| Compound | Symmetry | System | Theory | Computed band gap E_g [eV] | measured |
|---|---|---|---|---|---|
| PtZrTiSe6 | Cm | on the lattice of HfZrTiSe6 | HSE06 | 0.99 | - |
| aluminum titanate (Al2TiO5) | No. 58 | at a pressure of 20 GPa | HSE06 | 5.72 | - |
| AgAlTiTe4 | No. 82 | - | HSE06 | 1.40 | - |
| calomel (mercury(I) chloride) | - | - | evGW@r2SCAN | 4.98 | band gap = 3.5 eV |
| CrNiCo4Al2 | R-3m | - | HSE06 | 0.00 | - |
| CsGeSbI6 | No. 162 | - | r2SCAN | 0.44 | - |
| AgAlPbS4 | No. 5 | - | HSE06 | 1.08 | - |
| Cu2BiAlSe4 | No. 121 | - | HSE06 | 0.84 | - |